Computed values

Crystal, Symmetry, System, Theory, Remark, Bulk defect level (-1/-2) above Ev [eV]
SiC, F-43m, "Mg on Si's site at the C core of the 90° Shockley partial, Burgers vector 1/6⟨112⟩, line along ⟨110⟩, glide plane (111), core structure: glide set, with the double-period reconstruction, one defect per 12.3 Å of line", HSE06 on r2SCAN geometries, not checked against measurements, 1.29